formula & system & functional & remark & isotropic ⁶⁹Ga hyperfine coupling [MHz] & principal ⁶⁹Ga hyperfine value (smallest in size) [MHz] & principal ⁶⁹Ga hyperfine value (middle in size) [MHz] & principal ⁶⁹Ga hyperfine value (largest in size) [MHz] \\
\hline
amorphous mixed oxide of indium, gallium and zinc in the atomic proportions 1:4:1 & Ga atom (neighbours O at 1.86, 1.88, 1.90, 2.05 and 2.10 Å; nearest metal Zn at 3.08 Å; 4.56 Å from the defect) at an O vacancy with one H 3.7 Å away (charge 0; as H on metal; the missing O was bonded to 3 Ga; the metals nearest to the vacant site are Ga at 1.5 Å, Zn at 2.1 Å, Ga at 2.6 Å, Ga at 3.1 Å and In at 4.0 Å) & HSE06 on r²SCAN geometries & not checked against measurements; a learned potential made the glass; this method's Ga and In couplings were 30 to 70% too small in two measured radicals; the isotropic part lacks core polarization; this form is never the stable one in HSE06 & 19.3 & 18.4 & 18.9 & 20.6 \\